[one-shot HSE06 on r2SCAN+rVV10 orbitals and geometries] free-standing Hf₀.₅Zr₀.₅O₂ slab (parent phase: polar orthorhombic Pca21, orientation: (111), cation layers: 5), polarization along c, alternating Hf and Zr planes, 1 O per 45 Å² cell on each surface replaced by 2 Cl each (remark: not checked against measurements; it may have no barrier to the lower form; only metastable; the k-mesh can miss a band edge): ionisation energy (polarization's positive face) = 6.41 eV, ionisation energy (polarization's negative face) = 8.61 eV, electron affinity (polarization's positive face) = 2.68 eV, electron affinity (polarization's negative face) = 4.89 eV, calculated band gap (counting any surface states) = 3.7 eV
[r2SCAN+rVV10] substrate-free ZrO₂ film 6 cation layers thick, cut parallel to the (011) plane of the monoclinic P21/c crystal, without adsorbed species (remark: the same calculation in HSE06 missed its lab check; the k-mesh can miss a band edge): ionisation energy (from the bulk band edge, mean of both faces) = 6.28 eV